First-principles data

titanium trialuminide (TiAl3) (I4/mmm), D0₂₂, (001)[110] shear, other stress components relaxed by DFT (r2SCAN) (remark: past the first instability in r2SCAN) => minimum phonon frequency over q-points commensurate with a small supercell at a shear strain of 21% (excluding acoustic modes at Γ, imaginary given as negative) -0.89 THz
lithium fluoride (LiF) (Fm-3m), sheared along [1-10] on (110), cell otherwise free to relax by DFT (r2SCAN) (remark: past the first instability in r2SCAN) => minimum phonon frequency over q-points commensurate with a small supercell at a shear strain of 14% (excluding acoustic modes at Γ, imaginary given as negative) -3.20 THz, minimum phonon frequency over q-points commensurate with a small supercell at a shear strain of 21% (excluding acoustic modes at Γ, imaginary given as negative) -5.58 THz
platinum dialuminide (PtAl2) (Fm-3m), C1 fluorite lattice, compression ∥ [110], all other σ_ij = 0 by DFT (r2SCAN) => lowest vibrational frequency of a small supercell strained 4% in compression (rigid translations removed, imaginary shown as negative) 1.29 THz, lowest vibrational frequency of a small supercell strained 5% in compression (rigid translations removed, imaginary shown as negative) 0.62 THz
cobalt disilicide (CoSi2) (Fm-3m), CaF2-type lattice under a superposed triaxial tension of 2 GPa, sheared in the (001) plane in the [110] direction, other stresses relaxed, referenced to the hydrostatic state by DFT (r2SCAN) (remark: the structure may change to another form before the highest stress; past the first instability in r2SCAN) => minimum phonon frequency over q-points commensurate with a small supercell at a shear strain of 14.9% (excluding acoustic modes at Γ, imaginary given as negative) -1.47 THz, minimum phonon frequency over q-points commensurate with a small supercell at a shear strain of 21% (excluding acoustic modes at Γ, imaginary given as negative) -2.55 THz, minimum phonon frequency over q-points commensurate with a small supercell at a shear strain of 35% (excluding acoustic modes at Γ, imaginary given as negative) -4.43 THz
BaZrO3 (Pm-3m), cubic perovskite structure, in tension along [111], other stresses relaxed by DFT (r2SCAN) (remark: past the first instability in r2SCAN) => lowest phonon frequency at 7.5% tensile strain (small-supercell wavevectors, translational modes excluded, negative if imaginary) -0.93 THz, lowest phonon frequency at 10% tensile strain (small-supercell wavevectors, translational modes excluded, negative if imaginary) -2.36 THz, lowest phonon frequency at 17.5% tensile strain (small-supercell wavevectors, translational modes excluded, negative if imaginary) -6.13 THz, lowest phonon frequency at 27.5% tensile strain (small-supercell wavevectors, translational modes excluded, negative if imaginary) -10.29 THz, lowest phonon frequency at 42.5% tensile strain (small-supercell wavevectors, translational modes excluded, negative if imaginary) -15.49 THz
titanium disilicide (TiSi2) (P6222), C40 phase, under uniaxial tensile stress along [0001] by DFT (r2SCAN) (remark: past the first instability in r2SCAN) => lowest phonon frequency at 12.5% tensile strain (small-supercell wavevectors, translational modes excluded, negative if imaginary) -1.95 THz, lowest phonon frequency at 15% tensile strain (small-supercell wavevectors, translational modes excluded, negative if imaginary) -3.76 THz, lowest phonon frequency at 17.5% tensile strain (small-supercell wavevectors, translational modes excluded, negative if imaginary) -5.03 THz
niobium disilicide (NbSi2) (P6222), C40 phase, under uniaxial tensile stress along [2-1-10] by DFT (r2SCAN) => lowest phonon frequency at 15% tensile strain (small-supercell wavevectors, translational modes excluded, negative if imaginary) 1.75 THz
SiO2 (P41212), α-cristobalite structure, in tension along [110], other stresses relaxed by DFT (r2SCAN) (remark: past the first instability in r2SCAN) => lowest phonon frequency at 12.5% tensile strain (small-supercell wavevectors, translational modes excluded, negative if imaginary) -1.32 THz, lowest phonon frequency at 13.1% tensile strain (small-supercell wavevectors, translational modes excluded, negative if imaginary) -2.02 THz, lowest phonon frequency at 13.8% tensile strain (small-supercell wavevectors, translational modes excluded, negative if imaginary) -2.48 THz, lowest phonon frequency at 14.4% tensile strain (small-supercell wavevectors, translational modes excluded, negative if imaginary) -2.61 THz
CuAl2 (I4/mcm), C16 structure, in tension along [110], other stresses relaxed by DFT (r2SCAN) (remark: the structure may change to another form before the highest stress; past the first instability in r2SCAN) => lowest phonon frequency at 15% tensile strain (small-supercell wavevectors, translational modes excluded, negative if imaginary) -0.84 THz, lowest phonon frequency at 22.5% tensile strain (small-supercell wavevectors, translational modes excluded, negative if imaginary) -2.07 THz
zirconium mononitride (ZrN) (Fm-3m), tensile loading in the [210] direction, uniaxial stress state by DFT (r2SCAN) => lowest phonon frequency at 12.5% tensile strain (small-supercell wavevectors, translational modes excluded, negative if imaginary) 1.64 THz
hafnium mononitride (HfN) (Fm-3m), sheared along [1-10] on (110), cell otherwise free to relax by DFT (r2SCAN) (remark: past the first instability in r2SCAN) => minimum phonon frequency over q-points commensurate with a small supercell at a shear strain of 10.5% (excluding acoustic modes at Γ, imaginary given as negative) -0.42 THz, minimum phonon frequency over q-points commensurate with a small supercell at a shear strain of 14% (excluding acoustic modes at Γ, imaginary given as negative) -4.74 THz
aluminum arsenide (AlAs) (F-43m), sheared along [110] on (001), cell otherwise free to relax by DFT (r2SCAN) => minimum phonon frequency over q-points commensurate with a small supercell at a shear strain of 28% (excluding acoustic modes at Γ, imaginary given as negative) 2.02 THz